Calculated properties

| Formula | Symmetry | Case | Functional | one-shot GW gap E_g to which the spectrum is adjusted [eV] |
|---|---|---|---|---|
| MgBO2F | Pbca | gap: G0W0, wavelength: 150, thickness: 500 | G0W0 from r2SCAN | 10.78 |